Calculated properties

[r2SCAN] Ba5ZnAl5 (space group No. 187): smallest aluminum–aluminum separation d_min = 2.73 Å, distance between the nearest barium and aluminum atoms = 3.49 Å, distance between the nearest barium and zinc atoms = 3.49 Å
[r²SCAN+rVV10] Rb2K5O2I3 (space group I4/mmm): distance between the nearest potassium and oxygen atoms = 2.63 Å, distance between the nearest rubidium and oxygen atoms = 2.68 Å, distance between the nearest potassium and iodine atoms = 3.66 Å
[r2SCAN] Cs4AgAuO (space group P21/m): distance between the nearest cesium and oxygen atoms = 2.59 Å, distance between the nearest cesium and gold atoms = 3.67 Å, distance between the nearest cesium and silver atoms = 3.94 Å
[r2SCAN] Ca4ScTa3N8 (space group No. 166): distance between the nearest tantalum and nitrogen atoms = 2.15 Å, distance between the nearest scandium and nitrogen atoms = 2.23 Å, distance between the nearest calcium and nitrogen atoms = 2.40 Å
[r2SCAN] La2Mg3In4 (space group No. 64): distance between the nearest magnesium and indium atoms = 2.89 Å, distance between the nearest lanthanum and indium atoms = 3.45 Å
[r²SCAN+rVV10] (C2H10N2)(C4H2O4) (space group No. 2): distance between the nearest hydrogen and nitrogen atoms = 1.03 Å, distance between the nearest carbon and hydrogen atoms = 1.09 Å, distance between the nearest carbon and oxygen atoms = 1.26 Å
[r2SCAN] Pd6Cu5As (space group Immm): distance between the nearest palladium and arsenic atoms = 2.52 Å, distance between the nearest palladium and copper atoms = 2.52 Å
[r2SCAN] Nb2FeGe2 (space group No. 12): distance between the nearest iron and germanium atoms = 2.28 Å, distance between the nearest niobium and germanium atoms = 2.66 Å
[r2SCAN] Ba4ZnIr2O10 (space group No. 36): distance between the nearest iridium and oxygen atoms = 1.89 Å, distance between the nearest zinc and oxygen atoms = 1.89 Å, distance between the nearest barium and oxygen atoms = 2.47 Å
[r²SCAN+rVV10] Ta2RuTe4 (space group No. 2): distance between the nearest ruthenium and tellurium atoms = 2.69 Å, distance between the nearest ruthenium and tantalum atoms = 2.73 Å
[r²SCAN+rVV10] C4H4N8 (space group No. 14): distance between the nearest carbon and hydrogen atoms = 1.08 Å, smallest nitrogen–nitrogen separation d_min = 1.25 Å, distance between the nearest carbon and nitrogen atoms = 1.30 Å
[r2SCAN] Ta6NbRu3 (space group No. 11): distance between the nearest tantalum and ruthenium atoms = 2.70 Å, smallest tantalum–tantalum separation d_min = 2.74 Å, distance between the nearest tantalum and niobium atoms = 2.76 Å